First-principles data

When the (10-14) surface of RbSrCl3 (space group R-3) is calculated with r²SCAN+rVV10, the surface energy is 0.25 J/m^2. We ran r2SCAN on SnPt₂Sb₃ (space group Pm, #6) and found that its magnetization M is 0.00 μB per atom. We ran r2SCAN on TiAl3-type Ga₃Nb (without spin polarization) and found that its calculated energy gap is 0.00 eV. We ran r2SCAN on AlInSr (space group C2/m, #12) and found that its shear modulus G is 30 GPa and its E-modulus is 73 GPa. When VLiCs₂O₄ (space group Cmc2₁, #36) is calculated with r2SCAN, the shear modulus G is 12 GPa and the E-modulus is 32 GPa. We ran r2SCAN on Ba₂P₇Cl (space group P2₁/m, #11) and found that its magnetization M is 0.00 μB per atom. We ran HSE06 on tetragonal WBaO₄ and found that its ΔEf is -2.69 eV per atom. Experiment gives it a formation enthalpy of -407.7 kcal/mol (298 K). We ran r2SCAN on orthorhombic ZnSiN₂ and found that its calculated density is 4.91 g/cm^3, its E_compound − E_competing phases is -206 meV per atom and its crystal binding energy relative to isolated atoms is 4.90 eV per atom. When BeGaPSe (space group R3m) is calculated with r2SCAN, the shear modulus G is 54 GPa and the E-modulus is 132 GPa. We ran AFQMC on cohesion (against r²SCAN+rVV10) on alpha-GaAgO₂ (space group R3̄m, #166) and found that its auxiliary-field quantum Monte Carlo correction to the cohesive energy is -0.19 eV per atom. When ZrBa₆S₈ (space group Fm3̄m, #225) is calculated with r²SCAN+rVV10, the incompressibility is 45 GPa. We ran r2SCAN on Co2(AsO4)Cl (space group P21/m) and found that its calculated energy gap is 1.60 eV. We ran r2SCAN on a (100)-oriented surface of AgAsO₂ (space group P2₁, #4) and found that its surface energy is 0.20 J/m^2. We ran HSE06 on YLa₃O₆ (space group R3̄, #148) and found that its calculated direct band gap is 5.40 eV, its calculated density is 5.75 g/cm^3 and its E_compound − E_competing phases is 1 meV per atom. We ran r2SCAN on GaNiLa₂ (space group Amm2, #38) and found that its calculated energy gap is 0.00 eV. When HfTi2Sb (space group P42/mmc) is calculated with PBEsol, the shear modulus G is 28 GPa and the E-modulus is 79 GPa. We ran HSE06 on InSiS3 (space group P-31m) and found that its calculated energy gap is 2.23 eV. We ran HSE06 on FeCoBi₂O₆ (space group Cm, #8) and found that its calculated energy gap is 2.84 eV. We ran PBEsol+DMFT at 600 K, paramagnetic on RhCuSr₃O₆ (space group C2/c, #15) (remark: perhaps too narrow) and found that its charge gap of the paramagnetic DMFT solution is 0.3 eV. We ran r2SCAN on CoMg₂Sc₂ (space group I4/mmm, #139) and found that its calculated density is 3.25 g/cm^3, its E_compound − E_competing phases is -11 meV per atom, its crystal binding energy relative to isolated atoms is 3.43 eV per atom and its DOS at EF is 0.28 per eV per atom. We ran r2SCAN on PtGd₂Ge₂ (space group C2/m, #12) and found that its incompressibility is 101 GPa. When sarcopside-type Ni₃P₂O₈ is calculated with r²SCAN+U+rVV10, the ΔEf is -1.98 eV per atom. We ran r2SCAN on ZnCu₂SiTeSe₃ (space group Cm, #8) and found that its electronic dielectric permittivity εel (r2SCAN meta-GGA) is 9.09. We ran r2SCAN on Ti₃H₂ (space group Immm, #71) and found that its calculated density is 4.23 g/cm^3, its E_compound − E_competing phases is 56 meV per atom, its crystal binding energy relative to isolated atoms is 4.02 eV per atom and its DOS at EF is 0.77 per eV per atom.